{"compound": "alpha-tetrathiafulvalene (C6H4S4)", "space_group": "P21/c", "system": "at 0.5 GPa", "method": "r²SCAN+D3(BJ)", "remark": "doubtful", "electron band mass [mₑ]": 1.26}
{"compound": "orthorhombic SeO2", "space_group": "Pmc21, No. 26", "system": "+2% biaxial (010) strain at constant perpendicular cell length", "method": "r²SCAN+D3(BJ)", "electron band mass [mₑ]": 0.97}
{"compound": "triclinic C6Al2Cl10N2S4", "space_group": "P-1, No. 2", "system": "+1% axial strain in the [001] direction", "method": "r²SCAN+D4", "remark": "doubtful", "electron band mass [mₑ]": 2.21}
{"compound": "AgS2TaO7", "space_group": "Cmcm", "system": "-0.8% biaxial strain in the (100) plane", "method": "rev-vdW-DF2", "remark": "doubtful", "electron band mass [mₑ]": 2.10}
{"compound": "monoclinic MgMnO2", "space_group": "P21/m, No. 11", "system": "+1.5% shear deformation between [100] and [010]", "method": "r2SCAN", "electron band mass [mₑ]": 0.36}
{"compound": "orthorhombic Ba2CdBi2", "space_group": "Cmc21, No. 36", "method": "r2SCAN", "electron band mass [mₑ]": 0.07}
{"compound": "tetragonal Pb5MgSe3S3", "space_group": "P4/mmm, No. 123", "method": "r2SCAN", "electron band mass [mₑ]": 0.30}
{"compound": "monoclinic C13H9BrN2O2S", "space_group": "P21/c, No. 14", "method": "optPBE-vdW", "electron band mass [mₑ]": 6.99}
{"compound": "cubic NaBaTiBiO6", "space_group": "F-43m, No. 216", "system": "-1% (001) biaxial strain", "method": "HSE06", "remark": "doubtful", "electron band mass [mₑ]": 0.35}
{"compound": "monoclinic GeH2F2", "space_group": "C2/m, No. 12", "method": "LDA", "remark": "doubtful: it relaxed to a cell whose proportions differ from the given one's by over 8%", "electron band mass [mₑ]": 0.82}
{"compound": "Cu3AgCd2Si2S4Te4", "space_group": "C2", "method": "r2SCAN", "electron band mass [mₑ]": 0.18}
{"compound": "cubic LiTiIrSi", "space_group": "F-43m, No. 216", "method": "r2SCAN", "electron band mass [mₑ]": 0.69}